Calculated properties

compound & case & functional & remark & harmonic wavenumber [cm-1] \\
\hline
OH-terminated monoclinic HfO$_{2}$(001) (7.6 bridging OH nm⁻²) & band of the bend of OH bonded to two Hf and Mo (the lower in wavenumber of 2 such; one mode per cell) at the reacting site before the step O-H* + O-MoO2Cl* → (O)2MoO2* + HCl (earlier: MoO2Cl2 binds at O-H and loses Cl as HCl), 1.1 nm² cell & r²SCAN+rVV10 & such values missed their lab check in r2SCAN+rVV10; less sure, as it couples to atoms that were held & 603 \\